Computed values

r2SCAN meta-GGA gives Ta2SiP (space group P4mm) a bulk resistivity at room temperature of 29.0 μΩ cm.

DFT-LDA predicts that SrAu2Te2 (space group I4/mmm) has a density of states within about 0.2 eV of the Fermi energy of 0.163 states/eV per atom.

DFT-LDA gives Mn3Pb (space group P4mm) an E_form of 0.61 eV atom⁻¹.

PET-OMat-S (machine-learned potential) gives Y4Rh4PbSi3 (space group I4mm) a shear modulus (VRH average) of 52.52 GPa, a Hill Young's modulus EH of 132.5 GPa, a largest normal-mode wavenumber at the simulation cell's Brillouin-zone center of 323.4 cm^-1, an YRhSi–YRhPb mixing energy (P4/nmm endmembers as reference) of 44.94 meV atom⁻¹, a νH of 0.261 and a longitudinal acoustic velocity (polycrystalline average) of 4.727 km s⁻¹.

mBEEF predicts that YBi3O4Se2 (space group Amm2) has a calculated bandgap of 1.73 eV.

r2SCAN meta-GGA predicts that MgLaRhGe2 (space group I-4m2) has a bulk resistivity at room temperature of 27.3 μΩ cm.

PET-MAD-S 1.6 (machine-learned potential) gives YScCS (space group P63mc) a lowest zone-center optical phonon frequency (negative if imaginary) of 83.08 cm^-1.

PET-OMat-S (machine-learned potential) gives Zr3In2Zn (space group P4/mmm) a C44 of 67.71 GPa, a νH of 0.333, a longitudinal acoustic velocity (polycrystalline average) of 4.309 km s⁻¹, an isotropic aggregate VS of 2.157 km s⁻¹ and a Debye temperature from elastic wave velocities of 261.1 K.